ordered Na₀.₇₅Li₀.₂₅HSe in P2 by DFT-LDA (remark: doubtful: it includes the strain energy of another functional's geometry) → ΔH_mix relative to LiHSe (Ama2) and NaHSe (Ama2) 15.94 meV per atom